Calculated properties

near-interfacial Al-on-In defect (H added) in Al2O3 (amorphous) on In2O3(001) (bixbyite), in the bixbyite In2O3 region, d = 6.6 Å from interface 1; TASK (remark: one site in one model; one charge is only metastable; its depth differs with its charge; the same calculation in HSE06 missed its lab check); transition level above valence band of bixbyite In2O3 (+3/+1) -0.17 eV; transition level above valence band of bixbyite In2O3 (+2/+1) -0.55 eV